DFT results

When In3Ga3AsP5 (Pm) is calculated with GGA-PBEsol, the ΔHf is -0.21 eV atom⁻¹.
We ran r²SCAN on hexagonal Zr₆RuIn₂ (P6̄2m) and found that its ΔHf is -0.37 eV atom⁻¹.
We ran SevenNet-l3i5 (machine-learned potential) on ZrTiAg8 (C2/m) and found that its ΔHf is 0.01 eV atom⁻¹.
We ran PET-OMAD-S (machine-learned potential) on Al2Ga4P5As (P1) and found that its ΔHf is -0.43 eV atom⁻¹.
When monoclinic Hg₂Al₅In₃Sb₈Te₂ (Pm) is calculated with N12, the ΔHf is -0.04 eV atom⁻¹.
When hexagonal Hf₃Ti₃Ge₂Si (P6̄2m) is calculated with optB86b-vdW (remark: doubtful: it includes the strain energy of another functional's geometry), the ΔHf is -0.75 eV atom⁻¹.
When monoclinic Sb₂CrS₆ (C2/m) is calculated with DFT-LDA (remark: doubtful: it includes the strain energy of another functional's geometry), the ΔHf is -0.43 eV atom⁻¹.
When monoclinic InPS₂Se₂ (C2) is calculated with DFT-LDA (remark: doubtful: it includes the strain energy of another functional's geometry), the ΔHf is -0.35 eV atom⁻¹.
When tetragonal YTi₂Co₃ (P4/mmm) is calculated with MACE-MPA-0 (machine-learned potential), the ΔHf is -0.30 eV atom⁻¹.
We ran GGA-PBEsol on tetragonal NaAgTa₂N₄ (I4̄) and found that its ΔHf is -0.70 eV atom⁻¹.
We ran vdW-DF-cx on orthorhombic Cs₂LiAgBrCl₃ (Pmm2) (remark: doubtful: it includes the strain energy of another functional's geometry) and found that its ΔHf is -1.80 eV atom⁻¹.
We ran GGA-PBEsol on orthorhombic FeNi₃B₂ (Fmm2) and found that its ΔHf is -0.30 eV atom⁻¹.
We ran HSE on majindeite (Mg₂Mo₃O₈) (remark: doubtful: it includes the strain energy of another functional's geometry) and found that its ΔHf is -2.25 eV atom⁻¹.
When tetragonal Nb₂Co₂GaSb (I4̄2d) is calculated with r2SCAN+rVV10, the ΔHf is -0.40 eV atom⁻¹.
When triclinic Zr₄Co₃RuSi₄ (P1̄) is calculated with GGA-PBEsol (remark: doubtful: it relaxed to a cell whose proportions differ from the given one's by over 8%), the ΔHf is -0.90 eV atom⁻¹.
When cubic TiMo₂Al (F4̄3m) is calculated with vdW-DF-cx (remark: doubtful: it includes the strain energy of another functional's geometry), the ΔHf is -0.18 eV atom⁻¹.